rev-vdW-DF2 predicts that the reaction CH3NCH* → CH3N* + CH* on Al/Cu-terminated θ-CuAl2(101) (remark: not checked against measurements) has a reaction energy (each species adsorbed separately) of -0.20 eV.
DFT-r2SCAN predicts that a Si atom occupying an In lattice site in ordered In0.25Al0.75As (space group P-43m, cubic) (an ordered alloy) has a Bader charge of the Si atom (defect charge +1) of 1.19 e and a Bader charge of the Si atom (defect charge -1) of 0.53 e.
DFT-r2SCAN gives a-InMgZnO_x (In:Mg:Zn = 3:1:2) (remark: a learned potential made the glass; not checked against measurements) a share of O atoms with coordination number 3 of 14 %, a share of O atoms with coordination number 4 of 81 % and a share of O atoms with coordination number 5 of 5 %.
PBE0-D3(BJ)/SMD//B3LYP-D4 gives the wet-etch step in which HBr in water breaks the Ga-Sb bond of the GaSb cluster model Ga(OH)2(H2O)-SbH2 (3 further explicit waters, etchant at 1 mol/L, its parts already together, a path on which the metal first binds the new group) (remark: this method missed its lab check; the metal has fewer neighbors than in many solids, so may react far more easily than its film; the metal may hold too few waters; ωB97M-V's barriers on metals are below measured ones) a Gibbs energy barrier at 25 °C (largest rise from the reactants or any minimum reached first) of 100.1 kJ/mol and a log10 of the Eyring rate per bond in s⁻¹ (25 °C, 1 mol/L of preassociated etchant) of -4.8.
r2SCAN ΔSCF predicts that an O atom (neighbours Zn at 1.95 Å (which has 4 O), Zn at 1.97 Å (4 O), Zn at 2.14 Å (4 O), In at 2.19 Å (5 O); 2.58 Å from the defect) at interstitial H (charge -1; as H on metal; nearest metals Zn at 1.7 Å, Zn at 1.8 Å, Zn at 2.4 Å, Zn at 3.0 Å and Zn at 3.3 Å) in amorphous In-Zn oxide (In:Zn = 1:3) (remark: not checked against measurements; a learned potential made the glass; it may ionize in a larger cell; usually not the lowest form at this charge; without the cell's charged background, about 0.2 eV higher per unit of positive charge) has a core-level O 1s binding-energy shift (relative to its element's mean in the defect-free film) of -0.66 eV.
r2SCAN on r2SCAN+rVV10 geometries gives an unsupported 4-cation-layer (100) slab cleaved from ferroelectric o-ZrO2 (Pca21) (polar axis c, with 2 × (O replaced by 2 F) on each face per 26 Å² cell) (remark: not checked against measurements; the bare film is only metastable) an energy change from the bare film (per O replaced by 2 F, taking up HF and giving off H2O, negative if favorable) of -2.509 eV.
PBEsol on rescaled r2SCAN geometries gives a free-standing 1.19 nm thick (001) film of Mo2N (space group I41/amd) (18 atomic layers) (remark: not checked against measurements) an excess energy over the bulk crystal (0 K) of 0.247 eV/atom and an excess energy per nominal surface area (0 K) of 1.99 J/m².
PBE0-D3(BJ)/SMD//B3LYP-D4 with no outer waters gives the aqueous half-reaction [TeO2F3(OH)]²⁻ + 2 H⁺ + 2 e⁻ ⇌ [TeOF3(OH)]²⁻ + H2O (remark: the same calculation in ωB97M-V/SMD missed its lab check; the method's mean absolute error on like measurements is 0.38 V) a standard reduction potential vs SHE of 1.04 V.
DFT-r2SCAN predicts that a Zn atom (bonded to 4 O; 2.28 Å from the defect) at an O vacancy holding two H (charge +2; as one H on metal and a hydroxyl; the missing O was bonded to 2 Ga and 1 Zn; nearest metals Ga at 1.7 Å, Ga at 1.9 Å, Zn at 2.3 Å, Zn at 2.7 Å and Ga at 3.4 Å) in amorphous Ga-Zn mixed oxide with a molar Ga-to-Zn ratio of 1:1 (remark: such values missed their lab check; a learned potential made the glass) has a quadrupole coupling C_Q of ⁶⁷Zn of 29.9 MHz and a field-gradient asymmetry η of 0.38.
CCSD(T)//ωB97X-D3(BJ) predicts that the gas-phase dissociative ionization e⁻ + W(CO)3(PH3) → W(CO)3⁺ + PH3 + 2 e⁻ (remark: not checked against measurements) has a thermochemical threshold energy at 0 K of 9.62 eV.
r2SCAN on r2SCAN+rVV10 geometries gives an O atom (bonded to C and Si; accepting an H bond from O) of intact adsorbed SiPh(OMe)3 on amorphous Al2O3 with 7.2 OH per nm² (coverage 0.45 per nm²) (remark: one small patch, and a learned potential made the glass; the surface is metastable, as it has a lower form) a Bader charge of O (ground state) of -1.38 e, a Bader charge of O (with the core hole, counting its charge) of -0.78 e and an adsorbate's gain of Bader electrons with the core hole (which overstates the charge transfer) of 0.09.
HSE06 on r2SCAN+rVV10 geometries gives vacancy-compensated Li-substituted B1-Zn0.67Mg0.33O (dopant cation fraction 4.17%, 2.08% of O sites empty) (stress-free, one quasi-random Zn30Mg16Li2O47 cell) (remark: this method missed its lab check) a calculated band gap (counting any defect levels) of 2.83 eV.